missing O atom with 2 H atoms added, near the boundary of amorphous HfO2 on amorphous InGa3Zn2O8 (1.4 Å into the amorphous InGa3Zn2O8 from interface 1) was studied in TASK (remark: one site in one model; the glass itself may hold the carrier; the passivant doesn't stay bonded at the defect; includes a wider rearrangement of the stack; the same calculation in HSE06 missed its lab check), where its E(+4/+2) − E_V, with E_V of amorphous InGa3Zn2O8 equals 2.29 eV.
oxygen vacancy (V_O) close to the interface between amorphous Al2O3 and amorphous InGa3Zn2O8 (1.6 Å into the amorphous InGa3Zn2O8 from interface 2, at a site bonded to 1 Ga + 2 Zn) was studied in HISS (remark: one site in one model; a metastable level in HSE06; the glass itself may hold the carrier; the same calculation in HSE06 missed its lab check), where its E(+1/0) − E_V, with E_V of amorphous InGa3Zn2O8 equals 3.16 eV.